Calculated properties

crystal, symmetry, system, method, remark, result
gaseous TaMe4⁻, -, "triplet, anion of: tetramethyltantalum", ωB97X-D3(BJ), -, net Hirshfeld charge on the Ta atom 0.39 e; charge per CH3 ligand (Hirshfeld) -0.35 e; net Hirshfeld spin population at the Ta site 1.61; Hirshfeld ρ_s per Me ligand 0.1
"zinc- and silicon-codoped wurtzite GaN, with 16.7% and 16.7% of cation sites occupied, respectively", -, "zero stress, one Ga32Zn8Si8N48 special quasirandom structure (SQS), single-domain", r2SCAN+rVV10, not checked against measurements, elastic constant C11 357 GPa; elastic constant C12 135 GPa; elastic constant C13 101 GPa; elastic constant C33 395 GPa; elastic constant C44 95 GPa
wurtzite AlN, P63mc, "interstitial Ni, charge +2, 2 unpaired electrons", HSE06, -, nearest-neighbor Ni–N distance (3 N atoms) 2.04 Å; Ni–N bond-stretching force constant (3 nearest N neighbours) 5.9 eV/Å²; nearest-neighbor Ni–Al distance (3 Al atoms) 2.21 Å; Ni–Al bond-stretching force constant (3 nearest Al neighbours) 10.5 eV/Å²; d(Ni–N) for the 4th–6th nearest N atoms 2.24 Å; radial spring constant between nickel and the 4th to 6th closest nitrogen atoms 0.6 eV/Å²
gas-phase reaction SbH2(NiPr2) → SbH + HNiPr2, -, -, PBE0-D3(BJ), -, imaginary frequency of the transition state (absolute value) 1438 1/cm; transition-state Sb-H bond length (bond being broken) 1.800 Å; transition-state Sb-N bond length (bond being broken) 2.200 Å; N···H separation in the TS structure for the nascent bond 1.509 Å
wurtzite BeO, -, "Cr_Be, -1 charge state with 5 unpaired e⁻", HSE06 (partly with r2SCAN force constants) + T-matrix, not checked against measurements; the defect's scattering is probably a little low; a weak resonance can come from the cell's size; leaves out scattering by the defect's spin or reorientation, ν_res for phonon scattering 3.9 THz
"a-InGaZnO4 (low density, 5.24 g/cc)", -, "O atom (neighbours Zn at 1.82 Å (which has 3 O), Ga at 1.88 Å (4 O), Zn at 1.90 Å (4 O); 2.99 Å from the defect) at an O vacancy (charge 0; the missing O was bonded to 2 Ga and 1 Zn; nearest metals Ga at 1.6 Å, Ga at 1.7 Å, Zn at 2.6 Å, Ga at 3.3 Å and Zn at 3.5 Å)", LAK on r2SCAN geometries, such values missed their lab check; a learned potential made the glass, ¹⁷O C_Q 5.33 MHz; asymmetry parameter of the nuclear quadrupole interaction 0.34
amorphous HfO2 with 6.7 OH per nm², -, "reaction O-H* + Hf(NMe2)4 → O-Hf(NMe2)3* + HNMe2 (Hf(NMe2)4 = tetrakis(dimethylamido)hafnium) at a full inhibitor layer of (dimethylamino)trimethylsilane (bound by SiMe3(NMe2) + H* → SiC3H9* + C2H7N; 2.5 per nm²), less one molecule per cell,, 1.19 nm² cell, gas at 10 Pa", transition-state theory on optB88-vdW//r2SCAN+rVV10, "not checked against measurements; from a constrained structure, not a true saddle; one patch of a glass that a learned potential made; with estimated vibrations", "Arrhenius activation energy of the reaction from the adsorbed state at 250 °C 0.22 eV; lg(k/s⁻¹) for the reaction starting from the adsorbed state, 250 °C 7.8; lg(k_rev/s⁻¹), T = 250 °C 11.9; log10 of the reaction probability per surface collision at 250 °C -0.1"
"(0001)-oriented α-Al2O3 with a hydroxylated surface, 15.3 bridge-bonded OH per nm²", -, "reaction O-H* + SiMe3(OMe) → O-SiMe3* + MeOH (first ligand exchange), 1.37 nm² surface cell", HSE06-D3(BJ)//r2SCAN+rVV10, r2SCAN+rVV10 missed its lab check on barriers, "ΔE‡ (from the adsorbed state) 1.59 eV; transition-state energy relative to the separated reactants 0.79 eV; backward barrier from an intermediate 0.20 eV; energetic span of the reaction path, desorption included (largest rise from any state to a later one) 2.24 eV"